formula	case	functional	remark	result
amorphous InGaZnO_x (In/Ga/Zn molar ratio 2/2/1)	28 Ga atoms, defect-free, quenched sample 1	DFT-r2SCAN	not checked against measurements; a learned potential made the glass	mean initial-state Ga 1s binding-energy shift (of the 21 bonded to 4 O, relative to the mean of all) 0.00 eV; mean initial-state Ga 1s binding-energy shift (of the 7 bonded to 5 O, relative to the mean of all) -0.01 eV
amorphous InGaZnO4	O atom (bonded to 1 In and 2 Ga; 3.39 Å from the defect) at interstitial H (charge -1; as H on metal; nearest metals In at 1.7 Å, Ga at 1.9 Å, Ga at 2.9 Å, In at 3.4 Å and In at 3.5 Å)	HSE06 on r2SCAN geometries	such values missed their lab check; a learned potential made the glass; usually not the lowest form at this charge	quadrupole coupling C_Q of ¹⁷O 5.77 MHz